DFT results

1. Ge2IrMn2Sc3Sn (Amm2, no. 38): PBEsol ΔHf -0.61 eV atom⁻¹
2. AlO3Y (Pnma, no. 62), point defect C_{O} (5-fold site), 1 of 24 replaced: MS-B86bl total spin moment ms of the cell 1.998 Bohr magnetons, largest single-site spin moment (m_max) 0.735 Bohr magnetons
3. Cu2O4ScY(11-20) surface (P-3m1, no. 164), 6.7-Å-thick slab: HSE06 calculated band gap Eg 3.44 eV
4. CaSnN2 (R-3m): PBEsol average electron effective mass 0.18 m_0
5. Ca6HfS8 (Fm-3m): HSE06 calculated width of the largest electronic gap close to EF 3.140 eV, calculated E_LUMO − E_HOMO 3.140 eV
6. Rb2AlGaSe3S (P1): r2SCAN polycrystalline shear wave velocity 1.484 km/s, Debye temperature derived from elastic moduli 156.3 K
7. Fe3PdTi4 (P4/mmm, no. 123), point defect Ti_{Fe}× (site 2 of 3), 32-atom cell, μi = μi(pure element): r2SCAN+rVV10 (remark: doubtful: it includes the strain energy of another functional's geometry) formation enthalpy 0.66 eV
8. AuCZr3 (Cmcm, no. 63), point defect H_{i}×, calculated in a cell of 30 atoms: PBEsol DOS within ~0.4 eV of EF 0.635 states/eV per atom
9. Mg5Sn2(1 1 0) surface (Ibam, no. 72), 13.1-Å-thick slab: BLYP DOS within ~0.2 eV of EF 0.335 states/eV per atom
10. ordered Sn0.75Ge0.25SSe (Pm, no. 6), isolated sheet, 2 ML: HSE06+D3 calculated band gap Eg 1.27 eV
11. BeNi2Si (P4/mmm, no. 123), point defect Va_{Si}×, 32-atom cell, μi = μi(pure element): HSE06 (remark: doubtful: it includes the strain energy of another functional's geometry) formation enthalpy 1.11 eV
12. PdSe6WZr, point defect As_{Se} (site 4 of 6) in a sheet, 1 of 18 replaced: r2SCAN (remark: doubtful) electron work function 5.43 eV
13. Co3Ni(11-20) surface (R-3m, no. 166), 3.7-Å-thick slab: PBEsol DOS within ~0.2 eV of EF 1.491 states/eV per atom, electron spin polarization in an energy window around EF -77.25 %, largest single-site spin moment (m_max) 1.929 Bohr magnetons
14. MgO3Zn2 (Amm2, no. 38), point defect Cu_{Zn} (site 3 of 4), 1 of 8 replaced: MS0 (remark: doubtful: it includes the strain energy of another functional's geometry) substitution energy E_sub 1.64 eV
15. IrLaOSb(1 0 0) surface (P4/nmm, no. 129), 8.4-Å-thick slab: r2SCAN calculated band gap Eg 0.00 eV
16. BaCa3Sr2 (P4/mmm, no. 123), point defect Va_{Ba}×, calculated in a cell of 24 atoms: PBEsol DOS within ~0.4 eV of EF 1.491 states/eV per atom